PtNi3Al4 [I4/mmm], neutral Al-on-Pt antisite, 32-atom cell; HSE06; electronic density of states near the Fermi level (within about 0.4 eV) 0.279 states/eV per atom
SrLaAgSeTe2 [Cmcm, #63], As dopant on a Se site (As_Se), substituted fraction x = 1/6; PBEsol; calculated largest gap near EF 0.799 eV; calculated E_gap (HOMO-LUMO) 0.000 eV
Mg2LaPd [Cmcm, #63]; SevenNet-l3i5 (machine-learned potential); average volume per atom 24 Å³/atom
Cr3Ir [Pm-3n, #223], Pb dopant on an Ir site (Pb_Ir), substituted fraction x = 1/8; TM (remark: doubtful: it includes the strain energy of another functional's geometry); substitutional energy 2.6 eV
Hf2Zr5TaON7 [P1, #1], dopants on mutually distant sites; r2SCAN+SOC; electronic density of states near the Fermi level (within about 0.4 eV) 0.304 states/eV per atom
BaAgSi [P213, #198], (001) facet, film thickness 6.8 Å; TASK (remark: doubtful); electronic density of states near the Fermi level (within about 0.2 eV) 0.376 states/eV per atom
SnZnSSe [P3m1, #156], 2D sheet, 3 layers thick; HSE06; calculated E_gap 1.3 eV
Na2CN2 [C2/m], (100) surface, 7.1 Å film; SOGGA; ionisation energy 3.9 eV
NpP [Fm-3m], Ta substituting for Np, 1 in 16; LDA; electronic density of states near the Fermi level (within about 0.4 eV) 2.866 states/eV per atom; spin polarisation near the Fermi level 79.25 %; total magnetization of the cell 51.43 μ_B; largest on-site spin moment 3.033 μ_B
TiPd2In [P63/mmc, #194], (10-10) facet, film thickness 11.4 Å; BEEF-vdW (remark: doubtful: it includes the strain energy of another functional's geometry); E_surf 1.5 J/m²
YSc2Ag3S6 [P31m]; HSE06; bulk elastic modulus 66 GPa
Sc2GaAlN4 [C2/m], (010) surface, 4.6 Å film; r2SCAN+SOC; ionisation energy 4.0 eV